When the point defect H(i)^0 in C16 NiZr2 (No. 140) (supercell of 24 atoms, under nickel-rich conditions) is calculated with r2SCAN meta-GGA (remark: doubtful: it includes the strain energy of another functional's geometry), the ΔEf is -0.8 eV.